DFT results

Hf$_{3}$RuRh$_{2}$ intermetallic [P4/mmm, No. 123], under 4 GPa pressure
functional: mBEEF
near-Fermi-level density of states (DOS, window half-width ≈ 0.2 eV): 0.702 states/eV per atom

calcium copper oxide (CaCuO$_{2}$) [Cmmm, No. 65]
functional: LDA+U
near-Fermi-level density of states (DOS, window half-width ≈ 0.2 eV): 0.249 states/eV per atom

ordered ScFe$_{2}$Si$_{0.5}$Ge$_{0.5}$C [Amm2, No. 38]
functional: r²SCAN
remark: doubtful: the average over energy may be far from the value at the Fermi level itself, and can even change the other way
near-Fermi-level density of states (DOS, window half-width ≈ 0.2 eV): 0.789 states/eV per atom

Nb2MoRu [P4/mmm]
functional: HSE
near-Fermi-level density of states (DOS, window half-width ≈ 0.2 eV): 0.264 states/eV per atom
average v$_{F}$: 5.788 10⁵ m/s

hafnium niobium germanide (Hf$_{2}$NbGe$_{2}$) [P4/mbm, No. 127], in the unit cell of Ti$_{2}$NbGe$_{2}$
functional: GGA-PBEsol
near-Fermi-level density of states (DOS, window half-width ≈ 0.2 eV): 0.386 states/eV per atom

BaCa$_{2}$Sn$_{4}$ intermetallic [Immm, No. 71]
functional: AM05
near-Fermi-level density of states (DOS, window half-width ≈ 0.2 eV): 0.469 states/eV per atom

WNb2Pt [Amm2]
functional: TPSS
near-Fermi-level density of states (DOS, window half-width ≈ 0.2 eV): 1.007 states/eV per atom

rubidium tetrafluoroaurate [P4/mmm, No. 123], under 5 GPa pressure
functional: MS0
near-Fermi-level density of states (DOS, window half-width ≈ 0.2 eV): 0.141 states/eV per atom

niobium gold carbide (Nb$_{2}$AuC) [P6$_{3}$/mmc, No. 194]
functional: vdW-DF2
near-Fermi-level density of states (DOS, window half-width ≈ 0.2 eV): 0.558 states/eV per atom

cesium cobalt sulfide (CsCoS$_{2}$) [Immm, No. 71]
functional: r²SCAN
near-Fermi-level density of states (DOS, window half-width ≈ 0.2 eV): 0.416 states/eV per atom
DOS spin polarization near E$_{F}$: 58.77 %
largest single-site spin moment (m$_{max}$): 2.465 Bohr magnetons

silver tin phosphide (Ag$_{2}$SnP$_{2}$) [P$\bar{3}$m1, No. 164]
functional: AM05
near-Fermi-level density of states (DOS, window half-width ≈ 0.2 eV): 0.412 states/eV per atom

HoAs$_{2}$O$_{4}$I [P4/mmm, No. 123]
functional: PBEsol+SOC
near-Fermi-level density of states (DOS, window half-width ≈ 0.2 eV): 0.311 states/eV per atom
largest single-site spin moment (m$_{max}$): 3.691 Bohr magnetons
largest single-atom μ$_{orb}$ (magnitude): 3.169 Bohr magnetons

aluminum sulfide (Al$_{3}$S$_{2}$) [R$\bar{3}$m, No. 166], in the unit cell of Al$_{3}$Se$_{2}$
functional: BEEF-vdW
near-Fermi-level density of states (DOS, window half-width ≈ 0.2 eV): 0.205 states/eV per atom

Al4N2AsSb [Pmm2], +2% biaxial strain in the (100) plane
functional: LDA
near-Fermi-level density of states (DOS, window half-width ≈ 0.2 eV): 0.225 states/eV per atom

Y3HfN4 [Cmmm]
functional: LAK
near-Fermi-level density of states (DOS, window half-width ≈ 0.2 eV): 0.135 states/eV per atom

Ba2PtO2F2 [I4/mmm], -3.6% biaxial strain in the (110) plane
functional: MN15-L
near-Fermi-level density of states (DOS, window half-width ≈ 0.2 eV): 0.245 states/eV per atom

FeCo$_{3}$Pt intermetallic [P2$_{1}$/m, No. 11]
functional: HISS
remark: doubtful: the cells may be in different spin or electronic states, so their differences needn't come from the stated change
near-Fermi-level density of states (DOS, window half-width ≈ 0.2 eV): 0.245 states/eV per atom
DOS spin polarization near E$_{F}$: -27.91 %
largest single-site spin moment (m$_{max}$): 3.330 Bohr magnetons

copper carbodiimide [P6$_{3}$/mmc, No. 194]
functional: LDA
near-Fermi-level density of states (DOS, window half-width ≈ 0.2 eV): 0.714 states/eV per atom

Ca$_{2}$Pt$_{2}$Zn intermetallic [Immm, No. 71]
functional: r²SCAN+SOC
near-Fermi-level density of states (DOS, window half-width ≈ 0.2 eV): 0.387 states/eV per atom

CaTcF6 [R-3]
functional: LDA
remark: doubtful: the average over energy may be far from the value at the Fermi level itself, and can even change the other way
near-Fermi-level density of states (DOS, window half-width ≈ 0.2 eV): 1.864 states/eV per atom

Ba2OsCoO6 [Fm-3m]
functional: LDA
remark: not the ground state
near-Fermi-level density of states (DOS, window half-width ≈ 0.2 eV): 0.828 states/eV per atom
DOS spin polarization near E$_{F}$: 19.98 %
largest single-site spin moment (m$_{max}$): 2.507 Bohr magnetons

lanthanum yttrium bismuth telluride (La$_{2}$YBiTe$_{2}$) [Imm2, No. 44], uniaxial [001] strain of +1.2%
functional: GGA-PBEsol
near-Fermi-level density of states (DOS, window half-width ≈ 0.2 eV): 0.555 states/eV per atom
E(ε) − E(0): 0.726 meV per atom
longitudinal stress in uniaxial tension (+) or compression (−): 0.589 GPa

vanadium tungsten tantalum carbide (VWTa$_{2}$C$_{4}$) [R$\bar{3}$m, No. 166]
functional: LDA (VWN)
near-Fermi-level density of states (DOS, window half-width ≈ 0.2 eV): 0.370 states/eV per atom

Zr$_{8}$OsRu intermetallic [P$\bar{1}$, No. 2], uniaxial [001] strain of +1.6%
functional: GGA-PBEsol
near-Fermi-level density of states (DOS, window half-width ≈ 0.2 eV): 1.123 states/eV per atom
E(ε) − E(0): 2.703 meV per atom
longitudinal stress in uniaxial tension (+) or compression (−): 2.501 GPa